Computed values

At the BLYP level, CsSbS2 in P21/c (remark: it relaxed far from the starting structure) shows a formation energy of -0.79 eV/atom.

At the r2SCAN+D3 level, C14 Fe2Sc in P63/mmc shows a formation energy of -0.16 eV/atom.

At the PET-OMat (a learned potential that was trained on PBE), at its own relaxed structure and not DFT's level, alpha-CaB4O7 shows a formation energy of -2.61 eV/atom. When it is measured, the formation enthalpy is -3360.3 kJ/mol, or -2.9023 eV/atom (single crystal, 298 K).

At the BLYP level, NaCl-type CsF shows a formation energy of -2.71 eV/atom. Measurements on it find a formation enthalpy of -531.3 kJ/mol (298 K).